We ran r2SCAN ΔSCF on r2SCAN+rVV10 geometries on a surface Zn atom (bonded to 3 F and O, and to F of the adsorbate; 1.2 Å below the adsorbate-free surface's top heavy atom) beside reacted NF3 (split into NO (with O from the slab, with no bond to the surface) and 3 × F (on Zn)) on fluorinated wurtzite ZnO(101̄0) with 11.9 F per nm² (coverage 0.75 per nm²) (remark: its lab check passed, but had no case like this; the surface is metastable, as it has a lower form; its calibration, in a metal, may not carry over; other products may be lower) and found that its Zn 2p3/2 binding energy (referenced to the vacuum level of the adsorbate-free surface, calibrated to one measured line) is 1028.55 eV.